First-principles data

## tetragonal Ca2Bi [I4/mmm, tetragonal]
HSE results
calculated energy band gap: 0.46 eV

## LiSrBi [Pnma]
GGA-PBE results
density ρ: 5.72 g/cc
formation energy with respect to competing phases: -79 meV atom⁻¹
cohesive energy (E_coh): 2.76 eV atom⁻¹

## monoclinic LaNi2B2 [C2/c, monoclinic]
r²SCAN results
density ρ: 7.03 g/cc
formation energy with respect to competing phases: 21 meV atom⁻¹
cohesive energy (E_coh): 5.60 eV atom⁻¹
electronic density of states at the Fermi level N(E_F): 0.48 per eV per atom

## monoclinic AgCoCrF6 [Pc, monoclinic]
r2SCAN+U results
density ρ: 4.76 g/cc
formation energy with respect to competing phases: 61 meV atom⁻¹